Computed values

When hexagonal Cu3GeTe2 in P6_3/mmc, No. 194 is calculated with r2SCAN+rVV10, the E_f is 0.03 eV atom⁻¹.
We ran PBEsol+D3 on Ca2LaAgSe4 in Cmmm (remark: doubtful: it includes the strain energy of another functional's geometry) and found that its E_f is -1.70 eV atom⁻¹.